Computed values

At the PBEsol level, rhombohedral Pb2CdSn2S5 [R-3m] shows a volume of 23.6 A^3/atom. At the HSE06 level, hexagonal RbTlSc2S4 [P-6m2] shows a volume of 23.8 A^3/atom. According to PET-OMat-S (machine-learned potential), orthorhombic Pb2MgSbBi [Cmc21] has a volume of 32.5 A^3/atom. At the PET-MAD-S 1.6 (machine-learned potential) level, tetragonal Ti10Zn8AlGa [I4/mmm] shows a volume of 15.3 A^3/atom. At the PET-OMat-S (machine-learned potential) level, tetragonal MgMnCu4Zn2 [P4/mmm] ((100) biaxial strain, ε = +3%) shows a volume of 14.0 A^3/atom. According to MACE-MPA-0 (machine-learned potential), hexagonal Fe3InSn2 [P6/mmm] (under 12 GPa) has a volume of 16.5 A^3/atom. At the SevenNet-0 (machine-learned potential) level, tetragonal U2NBiS2 [P-4m2] shows a volume of 19.8 A^3/atom. According to PBEsol, triclinic Co3RuNi4Si4 [P-1] ((100) biaxial strain, ε = +2%) has a volume of 11.1 A^3/atom.